PBE run on Pt3TeS3Se2 [Cm], In substituting for Pt (next to 3 S, 1 Se and 2 Te), 1 in 9 finished: D(E) averaged from about 0.4 eV below to about 0.4 eV above EF = 0.223 states/eV per atom
PBE run on B5AlSb6 [P3m1, #156] finished: D(E) averaged from about 0.4 eV below to about 0.4 eV above EF = 0.105 states/eV per atom
LDA run on VMoS4 [P-6m2, #187] finished: D(E) averaged from about 0.4 eV below to about 0.4 eV above EF = 0.404 states/eV per atom, largest local magnetic moment (spin contribution) = 0.010 μ_B, spin polarization near EF = -10.74 %
r²SCAN run on ThNi2P2 [P4/nmm], Ba substituting for Th, 25% Ba finished: D(E) averaged from about 0.4 eV below to about 0.4 eV above EF = 0.381 states/eV per atom
LAK run on Co5Ru2Ge2Si2 [P3m1, #156], aluminum-for-cobalt substitution (AlCo) (next to 3 Co, 4 Ge, 3 Ru and 1 Si), 20% Al-doped finished: D(E) averaged from about 0.4 eV below to about 0.4 eV above EF = 0.497 states/eV per atom, spin polarization near EF = -32.01 %, M_tot per cell = 5.191 μ_B, largest local magnetic moment (spin contribution) = 1.975 μ_B
WC run on W2S3O3 [Fmmm, #69] finished: D(E) averaged from about 0.4 eV below to about 0.4 eV above EF = 0.315 states/eV per atom
PBE+D3(BJ) run on Sn2S2SeTe [P3m1, #156], (0001) biaxial strain ε∥ = -0.75%, ordered-cell indexing finished: D(E) averaged from about 0.4 eV below to about 0.4 eV above EF = 0.275 states/eV per atom
PBEsol run on SnSeTe, arsenic-for-selenium substitution (AsSe) in a sheet, 8.33% As-doped finished: D(E) averaged from about 0.4 eV below to about 0.4 eV above EF = 0.395 states/eV per atom
LDA run on WMoN2 [P63/mmc], neutral W vacancy, 32-atom cell finished: D(E) averaged from about 0.4 eV below to about 0.4 eV above EF = 0.362 states/eV per atom
r²SCAN run on Hf5C2N3 [C2/m], O substituting for C, 1 in 6 finished: D(E) averaged from about 0.4 eV below to about 0.4 eV above EF = 0.236 states/eV per atom
r²SCAN run on Ti3ZrN4 [Cmmm, #65], neutral nitrogen self-interstitial (N_i), 32-atom simulation cell finished: D(E) averaged from about 0.4 eV below to about 0.4 eV above EF = 0.374 states/eV per atom
PBE run on A15 niobium-germanium, bismuth-for-germanium substitution (BiGe), 12.5% Bi-doped (remark: doubtful) finished: D(E) averaged from about 0.4 eV below to about 0.4 eV above EF = 0.974 states/eV per atom
PBEsol run on aluminum antimonide (AlSb) [P1, #1], neutral hydrogen in an interstitial position (H_i), 30-atom simulation cell finished: D(E) averaged from about 0.4 eV below to about 0.4 eV above EF = 0.429 states/eV per atom
LAK run on TaGeSi [P3212, #153], tin-for-tantalum substitution (SnTa), sublattice concentration 1/9 finished: D(E) averaged from about 0.4 eV below to about 0.4 eV above EF = 0.319 states/eV per atom
PBE+D3(BJ) run on Mo3WTe8 [Pm, #6] finished: D(E) averaged from about 0.4 eV below to about 0.4 eV above EF = 0.352 states/eV per atom
LDA run on InVMnB2 [C2/m, #12] finished: D(E) averaged from about 0.4 eV below to about 0.4 eV above EF = 0.702 states/eV per atom, largest local magnetic moment (spin contribution) = 0.001 μ_B
rSCAN run on WNbS2Se2 [P-6m2, #187] (remark: doubtful) finished: D(E) averaged from about 0.4 eV below to about 0.4 eV above EF = 0.365 states/eV per atom
PBEsol run on AuGaAl [R-3m], neutral Al interstitial, 24-atom cell finished: D(E) averaged from about 0.4 eV below to about 0.4 eV above EF = 0.282 states/eV per atom
AM05 run on W2MoN3 [R32, #155], tantalum-for-tungsten substitution (TaW), 25% Ta-doped finished: D(E) averaged from about 0.4 eV below to about 0.4 eV above EF = 0.501 states/eV per atom
SCAN run on NbTaC [Cm, #8], phosphorus-for-carbon substitution (PC) (site 2 of 2), 11.1% P-doped finished: D(E) averaged from about 0.4 eV below to about 0.4 eV above EF = 0.376 states/eV per atom
PBE run on Al3InZn [P-1, #2] finished: D(E) averaged from about 0.4 eV below to about 0.4 eV above EF = 0.394 states/eV per atom
r²SCAN run on Pt2S2SeTe [Pm, #6], arsenic-for-tellurium substitution (AsTe), 25% As-doped finished: D(E) averaged from about 0.4 eV below to about 0.4 eV above EF = 0.183 states/eV per atom
r²SCAN run on WTaN2 [Pmm2, #25], biaxially strained by +1% in the (010) plane ({11-20} in parent hexagonal indices) finished: D(E) averaged from about 0.4 eV below to about 0.4 eV above EF = 0.389 states/eV per atom
r²SCAN+D3(BJ) run on WTaS3Te [P3m1, #156], antimony-for-tantalum substitution (SbTa), sublattice concentration 1/4 finished: D(E) averaged from about 0.4 eV below to about 0.4 eV above EF = 0.266 states/eV per atom
vdW-DF-cx run on LaBiFe2O6 [R3], Ti substituting for Fe (site 2 of 2), 12.5% Ti finished: D(E) averaged from about 0.4 eV below to about 0.4 eV above EF = 0.378 states/eV per atom, spin polarization near EF = -91.45 %, M_tot per cell = 21.99 μ_B, largest local magnetic moment (spin contribution) = 3.581 μ_B
PBEsol run on Co2Ta [R-3m, #166], +1% biaxial strain in the (111) plane finished: D(E) averaged from about 0.4 eV below to about 0.4 eV above EF = 1.408 states/eV per atom, spin polarization near EF = -11.80 %, largest local magnetic moment (spin contribution) = 0.377 μ_B
rVV10 run on NbMoAl10 [R-3] finished: D(E) averaged from about 0.4 eV below to about 0.4 eV above EF = 0.234 states/eV per atom
r²SCAN run on WNbSe2Te2 [P-6m2, #187], neutral niobium antisite on the tungsten site (NbW), 24-atom simulation cell (remark: doubtful: the average over energy may be far from the value at the Fermi level itself, and can even change the other way) finished: D(E) averaged from about 0.4 eV below to about 0.4 eV above EF = 0.604 states/eV per atom
PBE run on Ti3HfSi3Ge [Pm, #6], molybdenum-for-titanium substitution (MoTi) (site 3 of 3), sublattice concentration 1/12 finished: D(E) averaged from about 0.4 eV below to about 0.4 eV above EF = 0.439 states/eV per atom
PBEsol run on Ti3NbO8 [Cmmm, #65], nitrogen-for-oxygen substitution (NO) (site 2 of 3), 12.5% N-doped finished: D(E) averaged from about 0.4 eV below to about 0.4 eV above EF = 0.000 states/eV per atom
PBEsol run on Zr2HfCN2 [P3m1, #156] finished: D(E) averaged from about 0.4 eV below to about 0.4 eV above EF = 0.280 states/eV per atom
r²SCAN run on NbTa4C5 [R-3m, #166], boron-for-carbon substitution (BC) (site 2 of 3), 20% B-doped finished: D(E) averaged from about 0.4 eV below to about 0.4 eV above EF = 0.305 states/eV per atom